DFT results

r²SCAN-L run on Ta2CrIr (P4/mmm, tetragonal), (001) plane strained biaxially by -1.2% finished: V/N = 15 A^3/atom
LDA run on SrMg2O3 (Immm, orthorhombic) finished: V/N = 12 A^3/atom
r²SCAN run on LiSc2TaO6 (P21/c) finished: electron effective mass m* = 1.67 m0
LDA run on Ti3TaAl4 (C2/m, monoclinic) finished: mean density of states in a window of roughly ±0.2 eV centred on EF = 0.734 states/eV per atom
rev-vdW-DF2 run on Mo2SSe2Te (P3m1, trigonal), constrained to the Sn2SSe2Te lattice finished: total magnetic moment per atom = 0.3 Bohr magnetons per atom
vdW-DF-cx run on V3Zn4 (P6/mmm, hexagonal) finished: mean density of states in a window of roughly ±0.2 eV centred on EF = 0.641 states/eV per atom
r²SCAN run on TiPd5Sb (P4/mmm) finished: heat of formation = -0.5 eV atom⁻¹
PET-OMAD-S (machine-learned potential) run on Hf2Mo3Pt (R-3m), on the lattice of Hf2Ta3Pt finished: lowest Γ-point phonon frequency excluding acoustic modes (imaginary reported as negative) = 72.02 cm⁻¹
MS1 run on TaV2N3 (P4/mmm, tetragonal) finished: heat of formation = -0.5 eV atom⁻¹
HSE06 run on InHfZn (I4mm) finished: theoretical E_gap = 0.0 eV
vdW-DF3-opt1 run on B3N2P (I-4m2, tetragonal) finished: K0 = 267 GPa
LDA run on elemental iron (Fm-3m, cubic), at 2.5 GPa (remark: doubtful) finished: mean density of states in a window of roughly ±0.2 eV centred on EF = 1.551 states/eV per atom, average electron speed at the Fermi level = 3.919 10⁵ m/s, arithmetic mean of the Voigt and Reuss shear moduli = 202.8 GPa, E_VRH = 511.2 GPa, elastic constant C11 = 519.5 GPa, elastic constant C12 = 273.3 GPa [observed: Fe (Im-3m) at ambient pressure: shear modulus = 81.6 GPa (293 K); Fe (bcc) at ambient pressure: Young's modulus = 205 GPa (polycrystal, random grain orientation)]
PBEsol run on Sc3In2AlN6 (P-3m1, trigonal) finished: elastic constant C13 = 102.8 GPa, elastic constant C33 = 399.2 GPa, elastic constant C44 = 98.85 GPa, polycrystalline Poisson's ratio ν (Hill average) = 0.261, longitudinal wave speed cL in a polycrystal = 7.851 km s⁻¹, transverse elastic wave velocity in the polycrystal = 4.463 km s⁻¹
PET-OMat-S (machine-learned potential) run on La2Ga2TeSe3 (Pm) finished: K0 = 54 GPa
HSE06 run on Ga2AlN2Sb (P3m1, trigonal) finished: heat of formation = -0.5 eV atom⁻¹
r²SCAN run on BaGaGe (P-6m2, hexagonal), constrained to the BaAuGe lattice finished: mean nearest-neighbour distance = 2.905 Å, Ga-site bond length averaged over the 3 nearest neighbours = 2.579 Å